DFT results

A neutral sulfur-site vacancy (VS) (next to 1 Sn and 2 W) in a sheet of tin tungsten molybdenum sulfide SnWMoS$_6$ (pure-element reservoirs, 27-atom supercell) was studied in DFT (r2SCAN), where its formation energy equals 2.34 eV.
Hf$_2$PtSe$_4$S$_2$ (space group Cm, #8) was studied in r2SCAN+D3(BJ), where its directional harmonic mean hole mass ⟨1/m$_h$*⟩⁻¹ equals 0.480 m₀.
A (10-10) slab of Zr$_3$CoNi$_2$Al$_3$ intermetallic (~12 Å thick, indexed on the ordered crystal's axes, outermost Ni replaced by Pt) was studied in DFT (PBEsol), where its WF equals 3.93 eV.
the zirconium niobium nitride Zr$_3$Nb$_2$N$_5$ (space group C2/m, #12) was studied in DFT (r2SCAN), where its atomic volume equals 11.6 Å³/atom.
Within DFT (r2SCAN), a (100)-oriented surface of barium metaniobate (space group Pbam, #55) (9.1 Å thin film) is found to have an ionization energy of 6.13 eV.
Within DFT (LDA), V3C (space group Pnma) is found to have a D(E) averaged from about 0.4 eV below to about 0.4 eV above E$_F$ of 0.828 states/eV per atom.
YScAu$_2$Ga$_2$ intermetallic (space group P-3m1, #164) was studied in SevenNet-0 (machine-learned potential), where its formation enthalpy equals -0.80 eV per atom.
the magnesium actinium oxide MgAc$_2$O$_4$ (space group I4/mmm, #139) was studied in hybrid DFT (HSE06), where its a-axis lattice constant equals 3.945 angstrom and its cell length c equals 13.09 angstrom.
Rh$_7$Al intermetallic (space group Fm-3m, #225) was studied in DFT (r2SCAN), where its a-axis lattice constant equals 7.588 angstrom.
The (010) surface of In4GaAs4Sb (space group Cm) (4.3 Å film) was studied in hybrid DFT (HSE06), where its theoretical minimum direct energy gap equals 2.220 eV.
The (010) surface of SrCa5O6 (space group C2/m) (10.3 Å film) was studied in DFT (r2SCAN), where its E$_{vac}$ − E$_{CBM}$ equals 1.15 eV.
Carbon incorporated on the boron sublattice (CB) in palladium nickel boride PdNi$_2$B (space group Cmcm, #63) (1 of 6 replaced) was studied in DFT (r2SCAN), where its substitutional energy equals 1.74 eV.
Within DFT (r2SCAN), a freestanding sheet of tungsten tin sulfide WSnS$_4$ (space group Cm, #8) (thickness of 3 layers) is found to have a D(E) averaged from about 0.2 eV below to about 0.2 eV above E$_F$ of 0.253 states/eV per atom.
The (001) surface of Ta5NbMo6 (space group Immm) (13.5 Å film) was studied in hybrid DFT (HSE06) (remark: doubtful: it includes the strain energy of another functional's geometry), where its surface energy per unit area equals 3.02 J/m2.
Ba$_4$Ag$_3$Al intermetallic (space group Pmm2, #25) was studied in PET-OMat-S (machine-learned potential), where its atomic volume equals 37.4 Å³/atom.
Within DFT (r2SCAN), palladium incorporated on the aluminum sublattice (PdAl) in 2H-silver aluminium oxide (1 of 8 replaced) is found to have a total spin magnetic moment of the cell of 1 μ_B and a maximum local spin moment of 0.624 μ_B.